We ran PBE on O-site P (next to 1 Nb and 1 Ta) in TaNbO5 (P2_1/m) (1 in 20) and found that its total spin magnetic moment of the cell is 1 Bohr magnetons and its largest on-site spin moment is 0.402 Bohr magnetons.
When β-cobalt metal(111) surface (12.0 Å film) is calculated with PBEsol, the E_vac − E_F is 5.16 eV. In experiments on Co (fcc, Fm-3m), the work function is 5 eV.
We ran PBEsol on the (110) surface of VCoSi (F-43m) (15.3 Å film) and found that its theoretical energy gap is 0.00 eV.
We ran PBE on In2GaAlN4 (Pm) and found that its mean interatomic distance between gallium and its 4 nearest neighbouring atoms is 1.981 Å and its mean interatomic distance between indium and its 4 nearest neighbouring atoms is 2.175 Å.
When In2AlP2Sb(010) surface (Imm2) (10.6 Å film) is calculated with PBE, the valence band maximum below the vacuum level is 4.61 eV.
When a nanosheet of MgSn5O6 (Pm) (2 layers) is calculated with revTPSS (remark: doubtful), the valence band maximum below the vacuum level is 4.21 eV.
When a nanosheet of WVS4 (C2/m) (2 layers) is calculated with PBE+D3(BJ), the energy of cleavage is 0.62 J m-2.
When In substituting for Al (site 3 of 5) in WMoAl10 (P312) (1 in 30) is calculated with PBE, the D(E) averaged from about 0.4 eV below to about 0.4 eV above E_F is 0.195 states/eV per atom.
When a nanosheet of ordered SnMg0.25Cd0.75O2 is calculated with WC (remark: doubtful), the EA is 3.03 eV.
When InLiO(110) surface (P4/mmm) (10.4 Å film) is calculated with PBE (remark: doubtful: it includes the strain energy of another functional's geometry), the γ_surf is 0.26 J m-2.
We ran PBE on ordered Hf0.25Zr0.75(0001) surface (P6_3/mmc) (10.2 Å film) and found that its D(E) averaged from about 0.2 eV below to about 0.2 eV above E_F is 1.520 states/eV per atom.
We ran r2SCAN on C-site P (site 3 of 6) in TaSi5C6 (P3m1) (1 in 24) and found that its D(E) averaged from about 0.4 eV below to about 0.4 eV above E_F is 0.154 states/eV per atom.
We ran PBEsol on Hf2NbN3 (Immm) and found that its D(E) averaged from about 0.2 eV below to about 0.2 eV above E_F is 0.310 states/eV per atom.
We ran PBE0@PBE on the (010) surface of GeSiO4 (Pc) (14.1 Å film) and found that its theoretical energy gap is 5.66 eV.
When Al3Nb3N8 (Pm) is calculated with rev-vdW-DF2, the theoretical energy gap is 1.59 eV.
When TiGeSi (P2/c) is calculated with PBE, the formation energy per atom is -0.47 eV atom⁻¹.
When magnesium monoxide(110) surface (9.0 Å film) is calculated with PBEsol+D3(BJ), the valence band maximum below the vacuum level is 4.72 eV. Experimentally, MgO (Fm-3m) has an ionisation energy of 9.1 eV (UPS).
We ran SCAN on LuLaB8 (Pmc2_1) (remark: doubtful: it includes the strain energy of another functional's geometry) and found that its formation energy per atom is -0.58 eV atom⁻¹.
We ran LDA on Ge-site Al in GeSi5 (P-3m1) (1 in 8) (remark: doubtful: it includes the strain energy of another functional's geometry) and found that its substitution energy E_sub is 0.83 eV.
When alpha-caesium bifluoride (I4/mcm) is calculated with PET-MAD-S 1.6 (machine-learned potential), the volume per atom is 18.1 A^3/atom.
We ran PBE+D3(BJ) on BiSb3Se2Te4 (Cm) and found that its volume per atom is 30.4 A^3/atom.
We ran PBEsol on Bi-site Sn (next to 2 Se and 4 Te) in Bi2Sb4Se2Te7 (P1) (1 in 4) (remark: doubtful) and found that its substitution energy E_sub is 0.01 eV.
When cuprite-type argentous oxide is calculated with MACE-MPA-0 (machine-learned potential), the bulk modulus B_0 is 61 GPa.
When W3MoS7Te (Cm) is calculated with r²SCAN+D3(BJ), the volume per atom is 19.1 A^3/atom.